DFT results

Task: estimate the WC result for Y₃NbO₇ [Cmcm].
Answer: harmonic average of the effective mass of holes over crystal directions 1.991 m_e

Task: estimate the r²SCAN+D3(BJ) result for a sheet of MoSSe [Cm] (1 layer).
Answer: harmonic average of the effective mass of holes over crystal directions 0.579 m_e

Q: What does WC give for AlInO3 [R3c] (remark: doubtful)?
A: The harmonic average of the effective mass of holes over crystal directions is 2.727 m_e.

Task: estimate the LDA result for BiSbSTe2 [R3m].
Answer: harmonic average of the effective mass of holes over crystal directions 0.151 m_e

Task: estimate the mBJ result for Sc2Zn2AlInO8 [Cm] (remark: doubtful).
Answer: harmonic average of the effective mass of holes over crystal directions 1.803 m_e

Task: estimate the r²SCAN result for CoNiTi₂O₆ [R3] (remark: not the ground state; doubtful).
Answer: harmonic average of the effective mass of holes over crystal directions 7.440 m_e

Task: estimate the r²SCAN result for Sb₄S₃Te₂Se [Pm].
Answer: harmonic average of the effective mass of holes over crystal directions 0.625 m_e

Q: What does r²SCAN give for Cd₃HgSTe₂Se [Cm]?
A: The harmonic average of the effective mass of holes over crystal directions is 0.166 m_e, the shear modulus (VRH average) is 14.13 GPa, the VRH Young's modulus is 38.44 GPa, the frequency of the highest optical mode at Γ in the computed cell is 245.8 1/cm, the polycrystalline Poisson's ratio ν (Hill average) is 0.360 and the longitudinal acoustic velocity (polycrystalline average) is 3.276 km/s.

Q: What does r²SCAN give for Zn₁₀S₆Te₃Se [P1]?
A: The harmonic average of the effective mass of holes over crystal directions is 0.379 m_e.

Q: What does r²SCAN give for half-Heusler ScPtSb?
A: The harmonic average of the effective mass of holes over crystal directions is 0.209 m_e, the shear modulus (VRH average) is 60.35 GPa, the VRH Young's modulus is 155.8 GPa, the elastic constant C11 is 190.5 GPa, the elastic constant C12 is 90.64 GPa and the elastic constant C44 is 68.50 GPa.

Task: estimate the PBE+D3(BJ) result for LaY₃O₄I₄ [I4mm] (remark: doubtful).
Answer: harmonic average of the effective mass of holes over crystal directions 0.706 m_e

Task: estimate the PBE+D3(BJ) result for In₃AlO₆ [R3] (remark: doubtful).
Answer: harmonic average of the effective mass of holes over crystal directions 2.630 m_e

Task: estimate the r²SCAN+D3(BJ) result for Mg₂SnBr₆ [C2/m].
Answer: harmonic average of the effective mass of holes over crystal directions 0.975 m_e

Task: estimate the r²SCAN result for HfTi3O8 [I-42m].
Answer: harmonic average of the effective mass of holes over crystal directions 1.480 m_e

Q: What does LDA give for GaAl₄Sb₅ [R3m]?
A: The harmonic average of the effective mass of holes over crystal directions is 0.102 m_e.

Q: What does PBEsol give for Al₅GaN₆ [P31m]?
A: The harmonic average of the effective mass of holes over crystal directions is 0.679 m_e, the shear modulus (VRH average) is 116.8 GPa, the VRH Young's modulus is 293.0 GPa, the elastic constant C11 is 371.9 GPa and the elastic constant C12 is 134.6 GPa.

Task: estimate the r²SCAN+D3(BJ) result for a free-standing 2D crystal of Ga₄TeSeS₂ [Cm] (1 layer).
Answer: harmonic average of the effective mass of holes over crystal directions 0.212 m_e

Task: estimate the PBE result for Cd₆S₃TeSe₂ [P31m].
Answer: harmonic average of the effective mass of holes over crystal directions 0.213 m_e, shear modulus (VRH average) 15.30 GPa, VRH Young's modulus 41.32 GPa, frequency of the highest optical mode at Γ in the computed cell 246.4 1/cm, mixing energy relative to Cd₂SSe and Cd₂STe in the P3m1 structure -0.489 meV atom⁻¹ and polycrystalline Poisson's ratio ν (Hill average) 0.350

Q: What does r²SCAN give for BeZn₂F₆ [C222] (remark: doubtful)?
A: The harmonic average of the effective mass of holes over crystal directions is 3.666 m_e.

Q: What does rev-vdW-DF2 give for ScIn₂Al₂GaN₆ [Cm]?
A: The harmonic average of the effective mass of holes over crystal directions is 0.914 m_e.

Q: What does TASK give for SnSi3O8 [C2/m]?
A: The harmonic average of the effective mass of holes over crystal directions is 1.317 m_e.

Task: estimate the RPBE result for HgZn2Se3 [Imm2].
Answer: harmonic average of the effective mass of holes over crystal directions 0.149 m_e

Task: estimate the PBEsol result for YInO₃ [Pm] (remark: doubtful).
Answer: harmonic average of the effective mass of holes over crystal directions 1.523 m_e

Q: What does PBE+D3(BJ) give for In5P3As2 [I-4m2] (remark: doubtful: the gap is so narrow that the bands may be inverted)?
A: The harmonic average of the effective mass of holes over crystal directions is 0.052 m_e.

Task: estimate the r²SCAN result for CdHgZn₂P₂BrCl [Cm] (remark: doubtful).
Answer: harmonic average of the effective mass of holes over crystal directions 0.519 m_e

Task: estimate the PBE+D4 result for As₂SeS₂ [Cm].
Answer: harmonic average of the effective mass of holes over crystal directions 0.282 m_e and frequency of the highest optical mode at Γ in the computed cell 325.8 1/cm

Task: estimate the PBEsol result for LaSiGeTaO₈ [I4̄m2].
Answer: harmonic average of the effective mass of holes over crystal directions 1.196 m_e, shear modulus (VRH average) 74.07 GPa, VRH Young's modulus 197.0 GPa, elastic constant C11 354.9 GPa, elastic constant C12 59.88 GPa and elastic constant C13 133.0 GPa

Q: What does r²SCAN+D3(BJ) give for Al₂Ga₆Te₃Se₃S₂ [Pm]?
A: The harmonic average of the effective mass of holes over crystal directions is 0.379 m_e and the mixing energy relative to Ga₈Te₃Se₃S₂ and Al₈Te₃Se₃S₂ in the Pm structure is 0.593 meV atom⁻¹.

Task: estimate the PBEsol result for Cd₂ZnCuGe₂O₈ [Pm].
Answer: harmonic average of the effective mass of holes over crystal directions 2.358 m_e and largest on-site spin moment 0.565 μ_B

Q: What does PBEsol give for Sc₃GaIn₂N₆ [Pm] (remark: doubtful)?
A: The harmonic average of the effective mass of holes over crystal directions is 0.660 m_e.

Q: What does r²SCAN give for GeBiSbTe4 [R3m]?
A: The harmonic average of the effective mass of holes over crystal directions is 0.470 m_e.

Q: What does optB88-vdW give for WMo₃Se₄S₂Te₂ [Pm]?
A: The harmonic average of the effective mass of holes over crystal directions is 1.424 m_e and the mixing energy relative to WMo₃Se₆Te₂ and WMo₃S₆Te₂ in the Pm structure is -0.364 meV atom⁻¹.